monoclinic KSeO2Cl (P2_1/m, no. 11) by r2SCAN+rVV10 => formation energy per atom -1.33 eV atom⁻¹
tetragonal HgBa2TeO6 (I4/m, no. 87) by r2SCAN+rVV10 => formation energy per atom -2.01 eV atom⁻¹
monoclinic Nd2Ge2O7 (neodymium digermanate) (P2_1/c, no. 14) by r2SCAN meta-GGA => formation energy per atom -2.76 eV atom⁻¹
tetragonal In4SiO4 (I4_1/a, no. 88) by r2SCAN meta-GGA => formation energy per atom -1.55 eV atom⁻¹
KPtB (Cmce) by r2SCAN meta-GGA => formation energy per atom -0.31 eV atom⁻¹
tetragonal Nb2Se (P4/nmm, no. 129) by r2SCAN meta-GGA => formation energy per atom -0.62 eV atom⁻¹
orthorhombic Zr2MoO4(PO4)2 (zirconium molybdenum phosphate) (Pbcn, no. 60) by r2SCAN meta-GGA => formation energy per atom -2.86 eV atom⁻¹
trigonal In2AsSeBr (P3m1, no. 156) by HSE06 hybrid DFT => formation energy per atom -0.55 eV atom⁻¹
hexagonal PbAuAc (P6_3mc, no. 186) by r2SCAN meta-GGA => formation energy per atom -0.80 eV atom⁻¹
cubic TlMgLa2 (Fm-3m, no. 225) by DFT (PBEsol) => formation energy per atom -0.29 eV atom⁻¹
CdPbBi2 (R-3m) by DFT (PBE) => formation energy per atom 0.10 eV atom⁻¹
LiTiRuGe (F-43m) by DFT (PBEsol) => formation energy per atom -0.50 eV atom⁻¹
orthorhombic MgS2 (Pnnm, no. 58) by r2SCAN meta-GGA => formation energy per atom -1.08 eV atom⁻¹
orthorhombic LiSbSBr2 (Cmcm, no. 63) by r2SCAN+rVV10 => formation energy per atom -0.97 eV atom⁻¹
monoclinic ordered Ta0.5Nb0.5Cl4 (C2, no. 5) by r2SCAN+rVV10 => formation energy per atom -1.63 eV atom⁻¹
tetragonal Ba2Sb (I4/mmm, no. 139) by r2SCAN meta-GGA => formation energy per atom -1.09 eV atom⁻¹
orthorhombic Cd(IO3)2 (cadmium(II) iodate) (Pca2_1, no. 29) by r2SCAN meta-GGA => formation energy per atom -0.59 eV atom⁻¹
perovskite thallium nickelate by r2SCAN+U => formation energy per atom -0.89 eV atom⁻¹
Fe2VSi (Fm-3m) by r2SCAN meta-GGA => formation energy per atom -0.36 eV atom⁻¹
orthorhombic Ga2Si3O7 (Cmc2_1, no. 36) by r2SCAN+rVV10 => formation energy per atom -2.44 eV atom⁻¹
monoclinic InPS4 (Pc, no. 7) by r2SCAN+rVV10 => formation energy per atom -0.48 eV atom⁻¹
monoclinic Hf3Na4Se14 (C2/c, no. 15) by r2SCAN+rVV10 => formation energy per atom -1.02 eV atom⁻¹
monoclinic CeBaRb2O4 (C2/m, no. 12) by r2SCAN meta-GGA => formation energy per atom -2.63 eV atom⁻¹
rhombohedral InScF6 (R-3, no. 148) by r2SCAN meta-GGA => formation energy per atom -3.52 eV atom⁻¹